amorphous In-Ga-Zn oxide (In:Ga:Zn = 3:2:1), In atom (bonded to 6 O; 3.49 Å from the defect) at an O vacancy (charge +2; the missing O was bonded to 2 In and 2 Ga; nearest metals In at 2.2 Å, Ga at 2.2 Å, Ga at 2.3 Å, In at 2.4 Å and In at 3.0 Å) | LAK on r2SCAN geometries (remark: such values missed their lab check, which had only other elements; a learned potential made the glass; includes a lasting rearrangement of the glass) | quadrupole coupling C_Q of ¹¹⁵In -178 MHz
gas-phase dissociative ionization e⁻ + Zn(CH2SiMe3)Cl → Zn(CH2SiMe3) + Cl⁺ + 2 e⁻ | PBE0-D3(BJ)//ωB97X-D3(BJ) (remark: not checked against measurements) | thermochemical threshold energy at 0 K 17.58 eV
oxygen vacancy point defect in non-crystalline InGaZnO4, N = 168 atoms, sample 1, E_F − E_CBM = 0, with respect to ½O2 | HSE06 hybrid DFT (remark: a learned potential made the glass; not checked against measurements; the highest saddle's energy is only estimated) | lowest formation energy plus long-range migration barrier (charge +2) 3.61 eV
dissociation of gaseous HfCl4(OH2) into HfCl4 and H2O | PBE0-D3(BJ)//ωB97X-D3(BJ) (remark: not checked against measurements) | bond dissociation energy at 0 K 0.59 eV
a-Si3N4 with 4.3 NH2/nm² and 4.3 NH/nm², reaction [C4H11O3Si]* + Mo(CO)6 → [C4H11O3Si]Mo(CO)5* + CO at a full inhibitor layer of butyltrihydroxysilane (bound by Si(nBu)(OH)3 + NH2* → SiC4H11O3* + NH3; 3.4 per nm²), less one molecule per cell,, 1.16 nm² surface unit cell | rev-vdW-DF2//r2SCAN+rVV10 (remark: not checked against measurements; its edge-sharing tetrahedra may be unusually reactive; one patch of a glass that a learned potential made; the reference layer relaxed to a lower form; the separated products may be too high; the slab has a lower form) | reaction energy (from the separated reactants to the separated products) 0.43 eV
baddeleyite-type HfO2, vacancy-yttrium pair (Va_O–Y_Hf), charge 0, spin 1/2, on the O site with 3 Hf at a mean 2.08 Å, about C1 symmetry, nucleus: O with 3 Hf at 2.10 to 2.26 Å and 1 Y at 2.29 Å, 4.5 Å from the atom with the most spin | HSE06 hybrid DFT | isotropic ¹⁷O hyperfine coupling a -7.54 MHz | axial ¹⁷O hyperfine coupling b (A∥ = a + 2b) -3.16 MHz | quadrupole coupling eQVzz/h of ¹⁷O 1.72 MHz | field-gradient asymmetry η 0.16 | net spin on the atom (in its Voronoi cell) 0.045 electrons | net s spin on the atom (in its PAW sphere) 0.001 electrons
lone W adatom on stepped Rh(111) at the B step (triangular microfacet) | transition-state theory on PBEsol (remark: the same calculation in r2SCAN+rVV10 missed its lab check on barriers; the adatom is metastable, as it's lower once it enters or rearranges the surface) | rate per path of hopping along the step's foot (25 °C) 14 s⁻¹ | rate per path of hopping along the step's foot (100 °C) 2400 s⁻¹ | rate per path of hopping along the step's foot (250 °C) 840000 s⁻¹ | rate per path of hopping along the step's foot (400 °C) 2.1e+07 s⁻¹
gas-phase dissociation AlMe2(CH2Ph)⁻ → AlMe2⁻ + CH2Ph | ωB97M-V//ωB97X-D3(BJ) (remark: not checked against measurements) | dissociation energy at 0 K 2.30 eV